First-principles data

According to r2SCAN ΔSCF on r2SCAN+rVV10 geometries, a C atom (in a molecule with no bond to the surface; bonded to 3 F and C; one of 2 alike) of intact adsorbed hexafluoroacetylacetone (enol) on amorphous Si₃N₄ with NH₂ and NH surface densities of 4.3 and 4.3 nm⁻², respectively (adsorption density 0.86 nm⁻²) (remark: not checked against measurements; one small patch, and a learned potential made the glass; the surface is metastable, as it has a lower form; at best metastable, as a reacted form is lower; less sure, as electrons probably drifted into a level that the hole pulls down) has a core-level C 1s binding-energy shift relative to C bonded to 3 F and C in gaseous Hhfac, a mean over 2 such atoms of -2.07 eV and a final-state (screening) part of the C 1s shift (relative to C bonded to 3 F and C in gaseous Hhfac, a mean over 2 such atoms) of -1.50 eV.
According to HSE06-D3(BJ)//r2SCAN+rVV10, the etch step (*O)2SiF2 + HF(g) → (*O)SiF3 + *OH (HF breaking the Si-O back bond; once the site has reacted with 1 HF) on a-SiO₂ with a free-OH surface coverage of 1.4 groups/nm² (Si site with initial bond lengths Si-F 1.58, 1.58 Å and Si-O 1.59, 1.61 Å, breaking the 1.59 Å bond, 1.45 nm² cell) (remark: one patch of a glass that a learned potential made; one site of one small amorphous model; other bonds change too; the product has a lower form; the surface is metastable, as it has a lower form) has a calculated E_g of the thin slab with adsorbed products, surface states included of 6.78 eV.
According to DD-r2SCAN, Be on Ga's site next to F on N's site in wurtzite GaN (space group P63mc) (net spin 1 μB at charge 0 and 0 μB at charge -1) (remark: one charge is never the lowest (negative U)) has a (-1/0) charge transition level above the VBM of 2.94 eV and a (-1/0) charge transition level below the CBM of 0.75 eV.
At the LAK on r2SCAN geometries level, an O atom (bonded to 2 In and 1 Zn; 3.32 Å from the defect) at an O vacancy with one H 2.7 Å away (charge -1; as H on metal; the missing O was bonded to 3 In and 1 Zn; the metals nearest to the vacant site are In at 1.5 Å, In at 2.1 Å, Zn at 2.2 Å, In at 2.4 Å and In at 3.7 Å) in indium zinc oxide (amorphous, 2 In per 1 Zn) (remark: such values missed their lab check; a learned potential made the glass; it may ionize in a larger cell; metals trap two of the electrons, and in HSE06 such forms are almost never as stable as charge +1) shows a ¹⁷O QCC (C_Q) of 4.67 MHz.
According to rev-vdW-DF2, HCO adsorbed on the Ru(0001) surface precovered with 11.8 × 10^14 O atoms/cm² (surface cell area 1.02 nm²) has a minimum bond length from adsorbed-species carbon to surface ruthenium of 2.16 Å, a minimum bond length from adsorbed-species oxygen to surface ruthenium of 2.08 Å, a C-H bond length of the adsorbed species of 1.11 Å and a C-O bond length of the adsorbed species of 1.27 Å.
According to r2SCAN+rVV10//rev-vdW-DF2, the reaction NiCl2(g) + H2O(g) → Ni(s) + 1/2 O2(g) + 2 HCl(g) (remark: this method missed its lab check, putting depositions too far uphill) has a reaction energy without zero-point or thermal corrections of 1.41 eV, a reaction free energy at 200 °C with each gas at 1 bar of 1.11 eV, a reaction free energy at 300 °C with each gas at 1 bar of 1.09 eV and a reaction free energy at 400 °C with each gas at 1 bar of 1.06 eV.
At the DD-r2SCAN level, a Nb–In defect pair (Nb_{Hf}–In_{Hf}) in monoclinic HfO₂ (overall spin moment 0 μB when the defect charge is 0, 1 μB when it is -1) (remark: such values missed their lab check) shows an E_rel (q = 0, from the q = -1 geometry) of 0.95 eV, a S_HR in charge state 0, from the geometry of charge state -1 of 15, an effective vibrational energy ħΩ of the charge 0 state along the 0/-1 configuration coordinate of 57 meV, an E_rel (q = -1, from the q = 0 geometry) of 0.97 eV, a S_HR in charge state -1, from the geometry of charge state 0 of 16 and an effective vibrational energy ħΩ of the charge -1 state along the 0/-1 configuration coordinate of 56 meV.
According to HISS, C interstitial near the interface of SiO₂ on both c-plane faces of 4H-SiC (model no. 3) (SiO₂ on C-face 4H-SiC(0001̄), 0.6 Å from interface 2 into the amorphous SiO₂, bonded to 1 C and 1 O (charge +2), bonded to 1 C, 1 H, 1 O and 1 Si (charge -2)) (remark: one site in one model; a metastable level in HSE06; includes a wider rearrangement of the stack; the defect moves or rebonds away from this site; a charge may be bound only by the small cell; the same calculation in HSE06 missed its lab check) has an E(-1/-2) − E_V in terms of the 4H-SiC valence band edge of 3.14 eV.